GGA-PBEsol gives a freestanding sheet of WO<sub>2</sub> (tungsten oxide) a CBM depth below vacuum of 5.0 eV.

PBE+SOC gives a sheet of PtTe2 (+1.5% uniaxial strain along a shortest lattice vector) a calculated electronic band gap of 0.4 eV.

PET-OMat-S (machine-learned potential) predicts that the Mn-Ga compound MnGa<sub>4</sub> (space group Im-3m) ((001) plane strained biaxially by +2.4%) has an E<sub>strain</sub> of 9.549 meV atom⁻¹ and a ⟨σ<sub>∥</sub>⟩ (tension positive) of 3.470 GPa.

GGA-PBEsol predicts that Hf<sub>3</sub>V<sub>2</sub>N<sub>5</sub> (hafnium vanadium nitride) (space group Immm) has a ΔH<sub>f</sub> of -1.6 eV/atom.